crystal	symmetry	case	functional	result
Ca2HFBrCl	I212121	-	optB88-vdW	bulk elastic modulus 34 GPa
MoTiGe4	C2/m, monoclinic	scandium-on-titanium substitution (Sc_Ti), 1 in 6	r2SCAN	a-axis lattice constant 9.022 Å; unit cell dimension b 3.321 Å; c-axis length 6.756 Å; ⟨dNN⟩ (dopant site, 10-fold coordination) 2.811 Å; ΔV/V (per-atom volumes) 1.277 %